Simulation summary

formula & symmetry & case & theory & result & observed \\
\hline
rhombohedral Ba$_{3}$Sb$_{2}$O$_{8}$ & R$\bar{3}$m, #166 & - & DFT-r2SCAN & shear modulus 30 GPa; Young's modulus 79 GPa & - \\
rhombohedral V$_{5}$Al$_{2}$C$_{3}$ (vanadium aluminum carbide) & R$\bar{3}$m, #166 & - & DFT-r2SCAN & computed band gap 0.00 eV & - \\
LiGaSnSe4 & I-4 & - & r2SCAN+rVV10 & density 4.68 g/cm³; energy above competing phases 24 meV/atom; cohesive energy 3.46 eV/atom & - \\
orthorhombic BeSiN$_{2}$ & Pna2$_{1}$, #33 & - & AFQMC on cohesion (against r2SCAN) & correction by AFQMC to the cohesive energy 0.01 eV per atom & - \\
tetragonal AgMg$_{2}$AlSe$_{4}$ (silver magnesium aluminum selenide) & I$\bar{4}$2m, #121 & - & DD-r2SCANH with spin-orbit coupling & computed band gap 3.55 eV & - \\
orthorhombic V$_{2}$O$_{5}$ (vanadium oxide) & Pmmn, #59 & - & DFT-HSE06 & formation energy -2.35 eV per atom & formation enthalpy -1600 kJ/mol (298 K) \\
Zr2IrAl3 & P63/mmc & (10-10) surface & DFT-r2SCAN & work function 3.67 eV & - \\
double perovskite Sr$_{2}$InOsO$_{6}$ & - & - & DFT-HSE06 & computed least direct gap 2.54 eV & - \\